When TiPd3 intermetallic [P6_3/mmc, #194] is calculated with r²SCAN with the RPA's correction, the average E_f of a set of vacancies after RPA correction is 2.00 eV.
When Ti2Al5Ge [Cmmm] is calculated with r²SCAN with the RPA's correction, the average E_f of a set of vacancies after RPA correction is 1.58 eV.